Li₃NbO₄(100) [I-43m] covered by CuAl(001) [C2/m] / r2SCAN+rVV10 (remark: this method failed a lab check: work of separation) / work of separation per unit area 0.96 J/m2